DFT-r2SCAN gives γ-Li2BeSiO4 a density of 2.65 g/cm³ and a cohesive energy of 5.70 eV/atom. When Li2BeSiO4 (liberite, Pc) is measured, the density is 2.688 g/cm³.
DFT-r2SCAN predicts that the Dy-Mg-Co-Ni compound DyMgCo3Ni (space group #160) (remark: 4f moments left out) has a largest atomic moment of 1.65 μB, a magnetisation of 0.57 T, a size of the spin polarisation at Fermi level of 63 % and a lead of parallel spins over the best other order of 6 meV per magnetic atom.
HSE06+D3 gives 12R-PbI2 (space group R-3m) a calculated least direct gap of 2.82 eV, a density of 6.32 g/cm³ and an energy above competing phases of -671 meV/atom. In experiments on PbI2 (hexagonal (brucite type), P-3m1), the density is 6.16 g/cm³. In experiments on PbI2 (hexagonal, P-3m1), the band gap is 2.3 eV (300 K, direct).
DFT-r2SCAN gives GdNiBC (space group #129) (remark: the magnetic order is undecided) a largest atomic moment of 6.92 μB, a magnetisation of 1.67 T, a size of the spin polarisation at Fermi level of 30 % and a lead of parallel spins over the best other order of 0.0 meV per magnetic atom.
VASP (PBEsol) gives Be-doped BP (10^19 cm⁻³) grown at 1100 °C with an anion share of 0.5 (remark: in holes, at the solubility limit) a log10 of the doping limit per cm³ of 19.55.
the learned potential PET-MAD, at its own relaxed structure and not DFT's predicts that the Ba-Au-In compound Ba2AuIn (space group #11) has a volume in a learned potential, at its own relaxed structure of 37.32 Å³ per atom, a formation energy in a learned potential, at its own relaxed structures of -0.645 eV per atom and an energy above rivals in a learned potential, at its own relaxed structures of 77 meV per atom.
Our DFT code (LDA) predicts that ⅔ CN + ⅓ CH3 on the Si face of 3C-SiC(111) at −0.5% strain (remark: counted from the hydrogen-terminated face) has an added surface stress of -3.39 N/m.
DFT-r2SCAN gives ε-Cu3Sb a density of 8.84 g/cm³, an energy above competing phases of 102 meV/atom, a cohesive energy of 3.45 eV/atom and a states at Fermi level of 0.28 per eV per atom.
DFT-PBEsol predicts that the lanthanum tin telluride LaSnTe3 (space group #14) has a volume of 31 Å³ per atom.
DFT-HSE06 gives the niobium rhenium oxide NbReO6 (space group #146) a calculated band gap of 3.2 eV.
PET-MAD, on structures that it relaxed and DFT didn't predicts that the ThRhSbN (001) surface (space group #129) (remark: on the Th side of (001), nearest to N and Th) has a barrier to splitting gaseous N2 by a learned potential, which relaxed the structures of 2.27 eV, a barrier to splitting adsorbed N2 by a learned potential, which relaxed the structures of 3.40 eV, a transition-state energy for splitting N2 by a learned potential, which relaxed the structures of 2.27 eV and an energy of N2's fragments side by side by a learned potential, which relaxed the structures of 1.24 eV.
r2SCAN+D4 gives B4O5S (space group #1) a formation energy of -2.2 eV per atom.
DFT-r2SCAN gives the (10-11) surface of BaAu2 (space group P6/mmm) a surface energy of 0.5 J/m².
VASP (PBEsol with hybrid band edges) gives SnS, doped with 10^20 cm⁻³ Li, grown at 700 °C with anion share 1 and 10^−4 bar of hydrogen, annealed at 350 °C (remark: hydrogen from H2 or its compound with the anion, whichever gives it the lower chemical potential) a log10 of the holes per cm³ of 20.08 and a log10 of the compensating charge per cm³ of 16.29.
r2SCAN+rVV10 predicts that HgCrO2F4 (space group C2) has a volume of 13 Å³ per atom.
DFT-HSE06 gives Ga2Al2SeS5 (space group #7) a calculated least direct gap of 3.14 eV.
DFT-r2SCAN gives the potassium copper sulfide K2Cu9S6 (space group #6) a volume of 19 Å³ per atom.
DFT-r2SCAN predicts that the Sc-Hf-Co compound ScHfCo2 (space group #225) has a magnetic moment of 0.3 μB per atom.
r2SCAN+rVV10 predicts that the cesium yttrium zinc selenide CsYZn2Se4 (space group #12) has a density of 4.69 g/cm³, an energy above competing phases of 65 meV/atom and a cohesive energy of 3.80 eV/atom.
DFT-r2SCAN predicts that the (10-10) facet of lanthanum ruthenium boride LaRu3B2 (space group #191) has a surface energy of 2.1 J/m².
DFT-r2SCAN gives the Er-Mg-Cu compound Er2MgCu2 (space group #127) (remark: 4f moments left out) a magnetic moment of 0.0 μB per atom.
DFT-r2SCAN gives the hafnium nitride Hf5N6 (space group #166) a volume of 13 Å³ per atom.
DFT-r2SCAN predicts that the Sr-La-Al compound SrLaAl4 (space group #191) has a magnetic moment of 0.0 μB per atom.
DFT-HSE06 predicts that the barium cerium arsenide BaCeAs2 (space group #166) has a calculated band gap of 0.9 eV.